Simulation summary

At the PET-MAD, on structures that it relaxed and DFT didn't level, the (112) surface of TiFeNi4Al2 [P4/mmm] (remark: on (112), with the saddle 0.24 eV below the gas) shows a barrier to splitting gaseous NH3 by a learned potential, which relaxed the structures of 0.00 eV.
At the r²SCAN level, V9Hg2B16 [P-6m2] shows a net magnetic moment of 0.00 μB per atom.
At the HSE06 level, ordered BaZr0.75Ti0.25O3 [#229] shows a calculated band gap of 4.17 eV.
According to r²SCAN, the (001) face of Ta6Au3N2 (tantalum gold nitride) [#12] (slab: large) has an adsorption energy of H by r2SCAN of 0.08 eV.
According to G0W0 from r2SCAN, BaSn2O5 (barium tin oxide) [#15] has a calculated band gap by G0W0 of 3.72 eV.
At the r²SCAN level, Li13CuZr7N14 (lithium copper zirconium nitride) [#143] shows a net magnetic moment of 0.00 μB per atom.
According to HSE06, La5Y3O12 (lanthanum yttrium oxide) [#199] has a net magnetic moment of 0.00 μB per atom.
At the r²SCAN level, double perovskite Ba2YBiO6 [Fm-3m] shows a shear modulus of 76 GPa and a Young's modulus of 190 GPa.
At the HSE06 level, ordered Sn0.25Ge0.5Si0.25 [#122] shows a calculated band gap of 0.97 eV.
According to HSE06, PaVO5 (protactinium vanadium oxide) [#62] has a calculated band gap of 4.45 eV.
According to r²SCAN, Hf2Ta4C5 (hafnium tantalum carbide) [#5] has a shear modulus of 178 GPa and a Young's modulus of 434 GPa.
At the r²SCAN level, TaVMo2B4 [Pm] shows a volume of 10.2 Å³ per atom.